Calculated properties

(1 0 0) calcium aluminum silicon nitride surface (P21), 9.8 Å thick; TASK; ionization energy 3.52 eV